[r2SCAN+rVV10] Ge2TeSe2S4 (No. 12): enthalpy of formation = -0.15 eV/atom
[r2SCAN] MoRu2Ni (No. 123): density of states N(E) averaged over approximately E_F ± 0.4 eV = 0.768 states/eV per atom
[HSE06] Al2Se3 (No. 44): lattice parameter a = 3.846 angstrom, b = 11.66 angstrom, c-axis lattice parameter = 5.664 angstrom, theoretical density = 3.803 g/cm3, average nearest-neighbor distance = 2.361 angstrom, smallest interatomic separation = 2.313 angstrom [measured: Al2Se3 (α): density = 3.91 g/cm³]
[LDA] monoclinic Ba2BiSbO6, Zn(Bi) defect, 1-in-4 replacement (remark: doubtful: it includes the strain energy of another functional's geometry): energy of substitution = 0.52 eV
[PBEsol] La2Cu3Ga (No. 69), La(Ga)^{×} defect, 36-atom host supercell, chemical potentials taken from the elemental phases: defect formation energy = 1.84 eV
[r2SCAN] BaAg2Sb2 (No. 129), (110) slab, 7.2 Å slab: surface energy γ = 0.60 J m-2
[r2SCAN+SOC] Ta8Rh (No. 139): density of states N(E) averaged over approximately E_F ± 0.4 eV = 0.897 states/eV per atom
[MACE-MPA-0 (machine-learned potential)] Li6TaBiO8 (No. 42): arithmetic mean of the Voigt and Reuss shear moduli = 53.02 GPa, VRH-averaged elastic modulus E = 132.8 GPa, max. Γ phonon freq. (computed cell) = 787.2 1/cm, formation energy referenced to the I-43m phases of Li3BiO4 and Li3TaO4 = -14.68 meV/atom, Hill-averaged Poisson ratio = 0.253, longitudinal wave speed c_L in a polycrystal = 5.321 km/s
[PBEsol] NiAg3In6 (No. 156), V(In)^{×} defect (next to 2 Ag, 6 In and 3 Ni), simulation box of 30 atoms: density of states N(E) averaged over approximately E_F ± 0.4 eV = 0.315 states/eV per atom
[r2SCAN] Ti4TaAl5 (No. 123), (110) slab, 5.9 Å slab: average nearest-neighbor distance = 2.790 angstrom, slab thickness d between the centres of the outermost atoms = 4.065 angstrom, smallest interatomic separation = 2.773 angstrom
[PBEsol] MgTiPdIn (P4mm), Ge substituting for In, 1 in 8: energy of substitution = -0.18 eV
[HSE06] ordered In1.5Ga0.5O3 (No. 148), Si(Ga) defect (site 1 of 2), 1-in-4 replacement (remark: doubtful: it includes the strain energy of another functional's geometry): energy of substitution = -1.06 eV